Computed values

r²SCAN+rVV10 gives an atomically thin sheet of Sn₃Ge₅S₄Se₄ (Pm, No. 6) (N = 2 layers) (remark: doubtful) an IP of 5.0 eV. BLYP+D3(BJ) gives the (010) surface of SiO2 (Cc) (4.4 Å film) an IP of 8.1 eV. In the lab, SiO2 (amorphous) shows an ionisation energy of 9.4 eV. DFT-LDA predicts that an atomically thin sheet of Bi₂Sb₂S₃Te₃ (Cm, No. 8) (N = 2 layers) (remark: doubtful) has an IP of 5.9 eV. DFT (PBE) gives a (112̄0)-oriented Pb₂STe surface (R3̄m, No. 166) (film 4.4 angstroms in thickness) an IP of 4.8 eV. DFT (PBE) predicts that a (100)-oriented SnGeO₄ surface (Cmmm, No. 65) (film 16.3 angstroms in thickness) has an IP of 7.8 eV. DFT (PBEsol) predicts that the (11-20) surface of YScAlN3 (P3m1) (6.4 Å film) has an IP of 3.4 eV. MS2 predicts that a (110)-oriented cubic AlN surface (F4̄3m, No. 216) (film 10.8 angstroms in thickness) has an IP of 5.6 eV. In the lab, AlN (P63mc) shows an ionisation energy of 9.5 eV (air-exposed epitaxial film, unchanged after sputter and anneal, synchrotron ARUPS). PBE+D3 predicts that a (112̄0)-oriented InBPSb surface (P3m1, No. 156) (film 5.9 angstroms in thickness) has an IP of 4.7 eV. optB88-vdW predicts that a sheet of SnBiSbTe4 (R3m) (2 layers) (remark: doubtful) has an IP of 5.0 eV. HSE06@PBE gives the (11-20) surface of Cd2SSe (P3m1) (4.2 Å film) an IP of 6.7 eV. DFT (PBE) gives the (11-20) surface of NaNbO3 (R3c) (10.8 Å film) an IP of 6.6 eV. DFT (PBEsol) predicts that the (010) surface of CdHgZnTe3 (Imm2) (6.7 Å film) has an IP of 5.0 eV. HSEsol predicts that a (100)-oriented Zn₅Se₄Te surface (I4̄m2, No. 119) (film 8.1 angstroms in thickness) has an IP of 5.9 eV. HSE06@PBE gives a (001)-oriented theta-Al₂O₃ surface (film 21.9 angstroms in thickness) an IP of 7.9 eV. HSE06@PBE predicts that an atomically thin sheet of Sn₃GeS₄Se₄ (P3m1, No. 156) (N = 2 layers) (remark: doubtful) has an IP of 6.7 eV. DFT (PBEsol) predicts that a (112̄0)-oriented InGa₂P₃ surface (P3m1, No. 156) (film 7.9 angstroms in thickness) has an IP of 5.3 eV.